First-principles data

* Cs3RbAuI2Cl (No. 6): r²SCAN average distance between Rb and its 6 nearest neighbours 3.621 angstrom, average distance between Cs and its 6 nearest neighbours 3.712 angstrom
* Mo4GaC2As (No. 187): PBEsol E_f -0.17 eV/atom